{"formula": "Be-substituted BAs (F-43m, 1.56% Be occupancy on the B site, 5.7×10²⁰ cm⁻³)", "case": "periodic dopants in charge state q = 0, undoped lattice parameters from r2SCAN, w/o SOC", "xc": "LAK on r2SCAN geometries", "remark": "the same calculation in HSE06 missed its lab check", "computed change in the band gap (undoped host with as many holes in jellium) [eV]": 0.009, "optical effective mass (undoped host with as many holes in jellium) [m_e]": 0.338, "unscreened plasma energy (undoped host with as many holes in jellium) [eV]": 1.53}
{"formula": "In-site-doped InN (P63mc, [Ge]/([Ge]+[In]) = 6.25%, N_Ge = 2.0×10²¹ cm⁻³)", "case": "periodic dopants in charge state q = 0, undoped lattice parameters from r2SCAN, w/o SOC", "xc": "LAK on r2SCAN geometries", "remark": "the same calculation in HSE06 missed its lab check", "computed change in the band gap (undoped host with as many electrons in jellium) [eV]": -0.041, "rise of the absorption edge (undoped host with as many electrons in jellium) [eV]": 2.250, "optical effective mass (undoped host with as many electrons in jellium) [m_e]": 0.556, "unscreened plasma energy (undoped host with as many electrons in jellium) [eV]": 2.23}
{"formula": "MgZnO₂ (Pmc21) with 6.25% of the Mg sites occupied by Ga (1.3×10²¹ cm⁻³)", "case": "non-SOC calculation, ordered alloy host at its undoped r2SCAN lattice constants, periodic neutral impurity array", "xc": "HSE06 on r2SCAN geometries", "remark": "this method missed its lab check", "computed change in the band gap (undoped host with as many electrons in jellium) [eV]": -0.164, "rise of the absorption edge (undoped host with as many electrons in jellium) [eV]": 0.994, "optical effective mass (undoped host with as many electrons in jellium) [m_e]": 0.473, "unscreened plasma energy (undoped host with as many electrons in jellium) [eV]": 1.96}
{"formula": "BP (F-43m) with a substitutional silicon concentration of 2.7×10²¹ cm⁻³ (6.25% of the boron sublattice)", "case": "periodic dopants in charge state q = 0, undoped lattice parameters from r2SCAN, w/o SOC", "xc": "HSE06 on r2SCAN geometries", "remark": "this method missed its lab check", "computed change in the band gap (undoped host with as many electrons in jellium) [eV]": -0.070, "optical effective mass (undoped host with as many electrons in jellium) [m_e]": 0.426, "unscreened plasma energy (undoped host with as many electrons in jellium) [eV]": 2.95}
{"formula": "BP (F-43m) with a substitutional tin concentration of 2.7×10²¹ cm⁻³ (6.25% of the boron sublattice)", "case": "periodic dopants in charge state q = 0, undoped lattice parameters from r2SCAN, w/o SOC", "xc": "HSE06 on r2SCAN geometries", "remark": "this method missed its lab check", "computed change in the band gap (undoped host with as many electrons in jellium) [eV]": -0.070, "optical effective mass (undoped host with as many electrons in jellium) [m_e]": 0.426, "unscreened plasma energy (undoped host with as many electrons in jellium) [eV]": 2.95}
{"formula": "S-substituted GaP (F-43m, 1.56% S occupancy on the P site, 3.9×10²⁰ cm⁻³)", "case": "periodic dopants in charge state q = 0, undoped lattice parameters from r2SCAN, w/o SOC", "xc": "TASK on r2SCAN geometries", "remark": "the same calculation in HSE06 missed its lab check", "computed change in the band gap (undoped host with as many electrons in jellium) [eV]": -0.013}
{"formula": "CdSe:Br (wurtzite, P63mc) with Br_Se on 6.25% of the Se sublattice, 1.1×10²¹ cm⁻³", "case": "neutral dopants in a periodic supercell, lattice constants fixed at the undoped r2SCAN+rVV10 values, without SOC", "xc": "TASK on r2SCAN geometries", "remark": "the same calculation in HSE06 missed its lab check", "computed change in the band gap (undoped host with as many electrons in jellium) [eV]": -0.087, "rise of the absorption edge (undoped host with as many electrons in jellium) [eV]": 1.340, "optical effective mass (undoped host with as many electrons in jellium) [m_e]": 0.468, "unscreened plasma energy (undoped host with as many electrons in jellium) [eV]": 1.80}
{"formula": "InSb (F-43m) with Ge on 6.25% of the In sites (9.0×10²⁰ cm⁻³)", "case": "periodic array of neutral dopants, at the undoped r2SCAN+rVV10 lattice, no spin-orbit coupling", "xc": "r2SCAN", "remark": "the same calculation in HSE06 missed its lab check", "computed change in the band gap (undoped host with as many electrons in jellium) [eV]": -0.004}
{"formula": "As-doped SnO₂ (P42/mnm, 2.08% of Sn sites substituted, 5.7×10²⁰ cm⁻³)", "case": "periodic dopants in charge state q = 0, undoped lattice parameters from r2SCAN, w/o SOC", "xc": "TASK on r2SCAN geometries", "remark": "the same calculation in HSE06 missed its lab check", "computed change in the band gap (undoped host with as many electrons in jellium) [eV]": -0.010, "rise of the absorption edge (undoped host with as many electrons in jellium) [eV]": 0.949, "optical effective mass (undoped host with as many electrons in jellium) [m_e]": 0.357, "unscreened plasma energy (undoped host with as many electrons in jellium) [eV]": 1.49}
{"formula": "anatase TiO2 (I41/amd) with Cl on 3.12% of the O sites (1.8×10²¹ cm⁻³)", "case": "periodic array of neutral dopants, at the undoped r2SCAN lattice, site symmetry m, no spin-orbit coupling", "xc": "TASK on r2SCAN geometries", "remark": "the same calculation in HSE06 missed its lab check", "computed change in the band gap (undoped host with as many electrons in jellium) [eV]": 0.104, "optical effective mass (undoped host with as many electrons in jellium) [m_e]": 1.13, "unscreened plasma energy (undoped host with as many electrons in jellium) [eV]": 1.50}
{"formula": "AlP (F-43m) with a substitutional magnesium concentration of 1.5×10²¹ cm⁻³ (6.25% of the aluminum sublattice)", "case": "periodic dopants in charge state q = 0, undoped lattice parameters from r2SCAN, w/o SOC", "xc": "HSE06 on r2SCAN geometries", "remark": "this method missed its lab check", "computed change in the band gap (undoped host with as many holes in jellium) [eV]": 0.023, "optical effective mass (undoped host with as many holes in jellium) [m_e]": 0.637, "unscreened plasma energy (undoped host with as many holes in jellium) [eV]": 1.81}
{"formula": "BAs (F-43m) with a substitutional carbon concentration of 1.1×10²¹ cm⁻³ (3.12% of the boron sublattice)", "case": "periodic dopants in charge state q = 0, undoped lattice parameters from r2SCAN, w/o SOC", "xc": "LAK on r2SCAN geometries", "remark": "the same calculation in HSE06 missed its lab check", "computed change in the band gap (undoped host with as many electrons in jellium) [eV]": -0.009, "optical effective mass (undoped host with as many electrons in jellium) [m_e]": 0.377, "unscreened plasma energy (undoped host with as many electrons in jellium) [eV]": 2.04}